Si(111), with one H on each top Si atom, reaction Si-H* + MoO2Cl2 → Si-MoO2Cl* + HCl (ligand exchange on a hydrogen-ended surface), 1.15 nm² cell by transition-state theory on RPBE//r2SCAN+rVV10 (remark: not checked against measurements) -> log10 of the number of barrier crossings per second per free site from the gas at 1 Torr, 100 °C -26.7, log10 of the number of barrier crossings per second per free site from the gas at 1 Torr, 200 °C -20.8, log10 of the number of barrier crossings per second per free site from the gas at 1 Torr, 300 °C -17.0, log10 of the number of barrier crossings per second per free site from the gas at 1 Torr, 400 °C -14.2
amorphous SiO2 with 4.1 F per nm², ligand transfer F* + SiHCl(CH3)2 → Cl* + SiHF(CH3)2, which hands Cl to a top Si atom (originally bonded to 3 O and 1 F), 1.45 nm² cell by transition-state theory on rev-vdW-DF2//r2SCAN+rVV10 (remark: r2SCAN+rVV10 missed its lab check on barriers; one patch of a glass that a learned potential made) -> common logarithm of the reaction frequency per free site in s⁻¹ at 150 °C, gas supplied at 1 Torr -16.4, common logarithm of the reaction frequency per free site in s⁻¹ at 250 °C, gas supplied at 1 Torr -13.2, common logarithm of the reaction frequency per free site in s⁻¹ at 350 °C, gas supplied at 1 Torr -11.0, log10 k_ads→TS (s⁻¹) at 150 °C, adsorbed state as reactant -8.4, log10 k_ads→TS (s⁻¹) at 250 °C, adsorbed state as reactant -4.6, log10 k_ads→TS (s⁻¹) at 350 °C, adsorbed state as reactant -1.9